## α-cristobalite SiO2(101) with 4.9 single silanols per nm², band of the Si-H stretch of SiH3 bonded to O (2 modes per cell) at the reacting site after the step Hf-O-H* + SiH3(NiPr2) → Hf-O-SiH3* + HNiPr2 (earlier: HfCl4 binds at O-H and loses Cl as HCl, then H2O replaces the grafted group's Cl with OH, releasing HCl (three times)), 1.6 nm² cell
PBEsol results
remark: not checked against measurements; the product may have lower forms
absolute IR intensity A per cell (E-field perpendicular to the surface): 37 km/mol

## clean Si(111)-2×2 with adatoms, band of the rock of SiH3 bonded to Si (2 modes per cell) at the reacting site after the step SiH4(g) → SiH3* + H* (at an adatom and the nearest rest atom (bare Si and bare Si)), 1.5 nm² cell
PBEsol results
remark: not checked against measurements; the product may have lower forms
absolute IR intensity A per cell (E-field perpendicular to the surface): 0.0 km/mol

## β-Si3N4(0001) with 6.0 NH2 and 6.0 NH per nm², band of the rock of CH3 bonded to Si (the highest in wavenumber of 4 such; 2 modes per cell) at the reacting site after the step N-H* + SiMe3(NMe2) → N-SiMe2(NMe2)* + CH4, 1.5 nm² cell
r2SCAN+rVV10 results
remark: not checked against measurements; the product may have lower forms
absolute IR intensity A per cell (E-field perpendicular to the surface): 4.9 km/mol